Calculations on HCOOH* dissociation into HCO* and OH* on F-precovered Ir(211) (12.8 F/nm²) (1.09 nm² of surface per periodic cell) with r2SCAN+rVV10//rev-vdW-DF2 (remark: the same calculation in rev-vdW-DF2 missed its lab check on clean surfaces' barriers; the layer rearranges into a higher form than its reference, and a lower one may exist; the barrier may be too high, as the path starts above the reactants' lowest state) yield a reverse barrier height, Eb,rev, from products at infinite separation on the surface of 0.97 eV.
With PBE0-D3(BJ)/SMD//B3LYP-D4, we obtain for the aqueous oxidation of the Si-Si bond of Si(OH)3-SiH2CH3 (a cluster model of carbon-doped silicon) by peracetic acid (reactants plus 3 explicit H2O, etchant conc. 1 M, multistep oxidative route) (remark: this method missed its lab check) a maximum Gibbs energy rise from the reactants or any minimum to a later transition state at 25 °C of 72.4 kJ mol⁻¹ and a log₁₀(k_TST/s⁻¹) per bond (25 °C, [etchant] = 1 M) of 0.1.
With ωB97M-V/SMD//B3LYP-D4, we obtain for the aqueous oxidation of the Si-H bond of Si(SiH3)2(OH)-H (a cluster model of silicon) by H2O2 with NH3 (3 further explicit waters, etchant at 1 mol/L, its parts already together, multistep oxidation) (remark: this method missed its lab check) a ΔGRC relative to isolated reactants (T = 25 °C) of 18.8 kJ mol⁻¹, a ΔG_TS1 referenced to the separate reactants (Si–O bond making and H transfer, T = 25 °C) of 35.2 kJ mol⁻¹, a G_rel of the intermediate (adduct, 25 °C, separated reactants as reference) of 27.9 kJ mol⁻¹, a free energy of the second transition state (formation of the H-O bond with cleavage of the Si-H and O-O bonds) with respect to the isolated reactants at 25 °C of 99.9 kJ mol⁻¹ and a ΔG of the product complex vs. separated reactants (25 °C) of -415.2 kJ mol⁻¹.
Calculations on the gas-phase protolysis WCl2F4 + HCl → WCl3F3 + HF with PW6B95-D3(BJ)//ωB97X-D3(BJ) (remark: the same calculation in ωB97M-V missed its lab check on transition metals' reaction enthalpies) yield a ΔrH(298 K) of 31.5 kJ mol⁻¹.
With r2SCAN+rVV10//rev-vdW-DF2, we obtain for the decomposition of CH₃CHCH₃* into CH₃CCH₃* and H* over Ni/Si-terminated NiSi(010) (lattice constants ordered b < a < c) (remark: not checked against measurements) an energy of reaction with all species adsorbed separately of -0.13 eV.
Calculations on an O atom (bonded to 2 In and 1 Zn; 3.44 Å from the defect) at an O vacancy with one H 2.5 Å away (charge -1; as H on metal; the missing O was bonded to 3 In and 1 Ga; the metals nearest to the vacant site are Ga at 1.6 Å, In at 2.1 Å, In at 2.2 Å, In at 2.4 Å and In at 3.6 Å) in a-In–Ga–Zn–O with cation ratio In:Ga:Zn = 10:1:1 with r²SCAN (remark: not checked against measurements; a learned potential made the glass; the structure isn't a minimum in HSE06; metals trap two of the electrons, and in HSE06 such forms are almost never as stable as charge +1; without the cell's charged background, about 0.2 eV higher per unit of positive charge; with the core hole its sign may differ) yield an initial-state ΔBE(O 1s) vs. the O mean in the defect-free film of -0.07 eV and an initial-state chemical shift of the O 1s XPS binding energy from the same atom's defect-free value of 0.06 eV.
With transition-state theory on PBEsol, we obtain for an adsorbed Bi monomer at a type-B step (triangular microfacet) on Hf(0001) (remark: the same calculation in r2SCAN+rVV10 missed its lab check on barriers) an intralayer hop rate per path on the terrace, 25 °C of 1.4e+10 s⁻¹ and an intralayer hop rate per path on the terrace, 100 °C of 3.3e+10 s⁻¹.
Calculations on the etch step (*Si)2(*SiF)SiF + F2(g) → (*Si)(*SiF)SiF2 + *SiF (F2 breaking the Si-Si back bond; doped with P; P in place of a subsurface Si, two bonds from the site) on F-terminated Si(100)-(2×1) (one F per dimer atom) (computational cell spanning 1.18 nm² in the surface plane) with r2SCAN+rVV10 (remark: a state is metallic, and so sensitive to the k-mesh; its k-points omit Γ, so the gap may be too wide) yield a theoretical thin-slab energy gap before the reaction step, taking surface states into account of 0.00 eV.
Calculations on boron-site manganese (MnB) in c-BN (defect charge +1, total spin 1/2, point symmetry close to D2d) with PBEsol on HSE06 geometries (remark: not a gapped ground state in this method) yield a total spin population on the B atoms of 0.08 electrons, a total spin population on the Mn atoms of 0.93 electrons and a total spin population on the N atoms of -0.01 electrons.
Calculations on the reaction SiH2Cl2* → SiHCl2* + H* on Si-terminated CoSi2(111) precovered with 2.7 Me-amd per nm² (1.49 nm² cell, Me-amd: N,N'-dimethylacetamidinate) with harmonic transition-state theory on RPBE//rev-vdW-DF2 (remark: the layer rearranges into a lower form than its reference; the layer has a lower arrangement that the search missed) yield a 300 °C reverse rate constant per site at unit coverages, log10(k/s⁻¹) of 7.2.
With DD-r2SCAN, we obtain for an indium–nitrogen defect pair (In_{Ga}–Nᵢ) in α-GaN (total magnetic moment 2 μB for q = +1 and 1 μB for q = 0, metastable configuration at q = 0) (remark: the pair isn't bound at some charges; such values missed their lab check) a luminescence band width at 0 K for capture of a hole by the defect with charge 0 of 0.47 eV.
Calculations on the reaction NH3 → NH2* + H* (dissociative adsorption) on unpassivated W(110) surface (cell cross-section 1.13 nm² parallel to the surface) with rev-vdW-DF2//r2SCAN+rVV10 (remark: not checked against measurements) yield a precursor-state adsorption energy before reaction (negative = bound) of -1.21 eV and a reaction energy ΔE, separated reactants → product of -2.06 eV.
With r²SCAN, we obtain for Ga on Sn's site in rutile SnO2 (space group P42/mnm) (charge +1) a Ga–O distance (4th nearest O atom) of 1.99 Å, a spring constant along the line from gallium to the 4th closest oxygen atom of 3.7 eV/Å², a Ga–O distance (5th nearest O atom) of 2.04 Å, a spring constant along the line from gallium to the 5th closest oxygen atom of 1.8 eV/Å², a Ga–O distance (6th nearest O atom) of 2.28 Å and a spring constant along the line from gallium to the 6th closest oxygen atom of 0.6 eV/Å².
Calculations on the gas-phase reaction Ti(OH)F₃ + H₂O → Ti(OH)₂F₂ + HF with ωB97X-D3(BJ) yield a ΔS‡(298 K, 1 bar) relative to separated reactants on the singlet surface of -161.6 J/(mol K) and a zero-point energy correction to the activation enthalpy from separated reactants (singlet pathway) of 1.9 kJ mol⁻¹.
With HSE06+D3(BJ), we obtain for the Mo_Al defect near the amorphous Al₂O₃/1L MoS₂ interface (distance to interface 1 = 2.0 Å, in a-Al₂O₃, O coordination number 4) (remark: one site in one model; includes a wider rearrangement of the stack; the defect moves or rebonds away from this site; not converged with the cell's size; this method missed its lab check) a defect level (+2/+1) above the valence band edge of monolayer MoS₂ of 1.64 eV, a (+2/+1) transition level below the conduction band minimum of monolayer MoS₂ of 0.48 eV, a defect level (+2/+1) above EV of a-Al₂O₃ of 2.27 eV and an EC − Et (+2/+1, a-Al₂O₃) of 3.17 eV.
Calculations on a titanium–vacancy defect pair (TiMg–VMg) in rock salt MgO (charge -2, spin 1, about C2v symmetry, nucleus: Ti with 6 O at 2.09 to 2.21 Å, part of the defect and with the most spin) with PBEsol on HSE06 geometries (remark: transition-metal guests' couplings missed their lab check; the orbital term is left out, and may be large) yield a ⁴⁷Ti anisotropic hyperfine coupling b (A∥ = a + 2b) of -6.87 MHz.